First-principles data

[PBEsol] ordered TaAs0.5P0.5 (No. 7): mixing energy relative to TaAs and TaP in the I41md structure = 18.45 meV atom⁻¹
[MACE-MPA-0 (machine-learned potential)] HfTi2Si3O12 (No. 1): bulk modulus B0 = 24 GPa
[PBEsol] CdHgZnSe3 (No. 44), neutral vacant Zn site, 30-atom cell, chemical potentials of the pure elements: defect formation enthalpy ΔHf = 2.95 eV
[PBEsol] Si6As5P, free-standing 2D crystal (remark: doubtful): E_vac − E_CBM = 4.01 eV
[PBEsol] Cs4SnTe3S (No. 160): electron effective mass = 1.44 m0
[PBE+D3(BJ)] HfSnSe3Te (P3m1): elastic tensor component C33 = 40.25 GPa, elastic tensor component C44 = 11.58 GPa
[MACE-MPA-0 (machine-learned potential)] ScZnAlO4 (No. 160): Voigt–Reuss–Hill shear modulus = 67.24 GPa, E_Hill = 178.4 GPa, elastic tensor component C11 = 270.1 GPa, elastic tensor component C12 = 125.0 GPa, elastic tensor component C13 = 118.9 GPa, elastic tensor component C33 = 276.3 GPa
[PW91] Cs2PdHgICl5 (No. 107) (remark: doubtful: the cell and its end members may not have kept one structure): mixing energy relative to Cs2PdHgCl6 and Cs2PdHgI6 in the I4/mmm structure = 5.121 meV atom⁻¹
[LDA] ZrNi4Zn (No. 216), neutral Zr antisite on the Zn site, 24-atom cell, chemical potentials of the pure elements (remark: doubtful: it includes the strain energy of another functional's geometry): defect formation enthalpy ΔHf = -0.25 eV
[LAK] Ga2Al3As5 (Cm), In substituting for Ga (site 2 of 2), 1 in 6: calculated largest spacing between adjacent energy levels near the Fermi level = 1.856 eV, calculated energy gap between occupied and unoccupied states = 1.856 eV
[PET-MAD-S 1.6 (machine-learned potential)] GaAlN2 (Pmn21), (100) surface, 6.3 Å film: γ_surf = 2.18 J/m^2
[PBE] columbite-type stannic oxide, (001) surface plane, 10.5 Å thick film (remark: doubtful: it includes the strain energy of another functional's geometry): γ_surf = 1.33 J/m^2
[r²SCAN] Hf2TiC3 (No. 164), neutral Ti antisite on the Hf site, calculated in a cell of 24 atoms: mean outward NN displacement Δr around the defect = -0.038 Å, maximum atomic displacement in the host lattice = 0.042 Å
[optB88-vdW] ordered TiCl1.5Br1.5 (No. 8) (remark: doubtful: it includes the strain energy of another functional's geometry): ΔEf = -1.84 eV/atom
[r²SCAN] ordered Hf0.25Zr0.75O2 (No. 38), Y-for-Zr substitution (site 2 of 2), on 1 of 6 sublattice sites: unit-cell edge length a = 3.649 Å, lattice constant b = 7.240 Å, cell parameter along the c axis = 10.40 Å, avg. dopant–NN distance (4 neighbors) = 2.292 Å, change in average atomic volume = 2.101 %
[LDA] Sc2AlN3 (Cmcm), (001) surface, 4.3 Å film: calculated band gap Eg = 0.99 eV